| Formula | Symmetry | Theory | Screening parameter [Å⁻¹] |
|---|---|---|---|
| β-calcium pentafluoroaluminate | - | a fit to the RPA's screening (on r2SCAN's bands) | 1.47 |
| tetragonal Cd₂SnSe₄ | I4̄, No. 82 | a fit to the RPA's screening (on r2SCAN's bands) | 1.18 |
| monoclinic Sr₃Si₂As₄ | C2/c, No. 15 | a fit to the RPA's screening (on r2SCAN's bands) | 1.18 |
| orthorhombic CsNaHfTe₃ | Cmcm, No. 63 | a fit to the RPA's screening (on r2SCAN's bands) | 1.11 |
| monoclinic Na₅GaGe₂ | P2₁/m, No. 11 | a fit to the RPA's screening (on r2SCAN's bands) | 0.97 |
| orthorhombic potassium triniobate (KNb₃O₈) | Cmcm, No. 63 | a fit to the RPA's screening (on r2SCAN's bands) | 1.32 |
| orthorhombic ordered As₂Te₁.₅S₁.₅ | Pmc2₁, No. 26 | a fit to the RPA's screening (on r2SCAN's bands) | 1.24 |
| triclinic Bi₃TaO₇ | P1̄, No. 2 | a fit to the RPA's screening (on r2SCAN's bands) | 1.31 |